Computed values

Formula	Space group	Functional	Bulk modulus B0 [GPa]
K2MnH4	Pnma, no. 62	r²SCAN	16
CuIn4O3(OH)9	P1	r2SCAN+rVV10	110
Fe2Pd3Zn	Cmmm	r²SCAN	166
Fe9Ni2Ir5	P4/mmm, no. 123	r²SCAN	225